{"formula": "ordered Mg0.5Zn0.5Te(102)", "sg": "I-42d", "case": "top layer Te, then Mg2Zn2Te2, from the bulk band edges", "xc": "HSE06", "ionization energy [eV]": 5.99}
{"formula": "cubic In2O3", "case": "Mo atom occupying an In lattice site complexed with the In vacancy", "xc": "HSE06", "remark": "the host may rearrange around Mo_In–v_In(+3); shallow levels aren't counted", "highest stable charge state q_max [e]": 3}
{"formula": "Pd2TeSe6", "sg": "P-31m", "xc": "r²SCAN+rVV10", "exfoliation energy per unit area [meV/Å^2]": 27.1, "exfoliation energy per atom [meV per atom]": 115, "exfoliation energy without layer relaxation [meV/Å^2]": 34.1, "monolayer ionization energy [eV]": 5.27}
{"formula": "CuGeO3", "sg": "R-3", "case": "V_{Cu} migration, ion charge: 2, path: the easiest that leads in all three directions", "xc": "r²SCAN on a learned potential's paths", "activation energy for migration in all three dimensions [eV]": 1.94}